r²SCAN run on CoPd4Al5 [P4/mmm, tetragonal] (remark: metallic, and in good metals electrons carry most of the heat) finished: bulk over shear modulus = 2.42, longitudinal sound speed = 5.96 km/s, transverse sound speed = 3.08 km/s, mean sound speed = 3.44 km/s, Debye temperature = 429 K, minimum lattice thermal conductivity = 1.2 W/(m K)
r²SCAN run on Y2AuZn2 [C2/m, monoclinic] finished: volume = 21.8 Å³/atom